Simulation summary

* rhombohedral LaAlO3 (space group R-3c), +0.75% uniaxial strain along [11-20]: GGA-PBEsol a-axis length 5.343 angstrom, lattice constant c 13.06 angstrom, mass per unit volume 6.559 g cm⁻³, average nearest-neighbor distance ⟨dNN⟩ 2.012 angstrom, shortest Al–neighbor distance in the first coordination shell 1.897 angstrom, longest Al–X distance (X = first-shell neighbor) 1.905 angstrom [experiment: unstrained LaAlO3 (perovskite, R-3c): a = 3.78 Å, density = 6.532 g/cm³ (from unit-cell volume)]
* B2AsSb (space group P-4m2, No. 115), (001) in-plane biaxial strain of -1%: WC atomic volume 15.8 A^3/atom
* ilmenite-type zinc metastannate: r²SCAN (remark: doubtful: it includes the strain energy of another functional's geometry) relative total energy (R32 phase taken as zero) -5.16 meV per atom
* Al7PAs6 (space group Imm2, No. 44): GGA-PBE longest As–X distance (X = first-shell neighbor) 2.487 angstrom